Calculated properties

| Formula | Space group | Case | Functional | Remark | Isotropic HFCC of ²⁹Si [MHz] | Axial spin-dipolar term b of the ²⁹Si A-tensor (A∥ = a_iso + 2b) [MHz] |
|---|---|---|---|---|---|---|
| low quartz (SiO2) | - | Mg on the Si site adjacent to B on the Si site, charge -2, spin 1/2, about C1 symmetry, nucleus: Si with 4 O at 1.59 to 1.63 Å, 3.09 Å from the atom with the most spin | DD-PBE0 on HSE06 geometries | the isotropic part lacks core polarization | 2.38 | -0.46 |
| diamond cubic Si | Fd-3m, No. 227 | H interstitial adjacent to a Fe interstitial, charge +1, spin 1, about Cs symmetry, nucleus: Si with 4 Si at 2.34 to 2.53 Å and 1 Fe at 2.35 Å, 2.35 Å from the atom with the most spin | hybrid DFT (HSE06) | rough, as it's sensitive to the k-mesh; the isotropic part lacks core polarization | 35.5 | 4.28 |
| 4H-SiC | - | C self-interstitial, 4H polytype, charge -1, spin 1/2, about Cs symmetry, nucleus: Si with 4 C at 1.78 to 1.90 Å, 1.78 Å from the atom with the most spin, the lower in isotropic coupling's size of 2 such | DD-PBE0 on HSE06 geometries | the isotropic part lacks core polarization | 28.4 | 0.40 |
| β-Si3N4 | - | N-site vacancy adjacent to P on the Si site, charge -3, spin 1/2, on the N site with 3 Si at a mean 1.74 Å, about Cs symmetry, nucleus: Si with 4 N at 1.63 to 1.78 Å, 4.07 Å from the atom with the most spin | r2SCAN on HSE06 geometries | its atoms moved far from the named sites; the isotropic part lacks core polarization | -25.6 | -2.59 |
| orthorhombic Si2N2O | Cmc2_1, No. 36 | N-site vacancy adjacent to C on the N site, charge +3, spin 1/2, about C1 symmetry, nucleus: Si with 1 O at 1.62 Å, 2 N at 1.70 to 1.73 Å and 1 C at 1.85 Å, 1.85 Å from the atom with the most spin | PBEsol on HSE06 geometries | the isotropic part lacks core polarization | 23.9 | -0.38 |